BaSrCu2Cr2As4 [C222]
functional: r2SCAN meta-GGA
mean distance from Sr to its 20 nearest neighbours: 3.695 Å

Rh4SrBaGe2As2 [Amm2, #38]
functional: r2SCAN meta-GGA
mean distance from Sr to its 20 nearest neighbours: 3.660 Å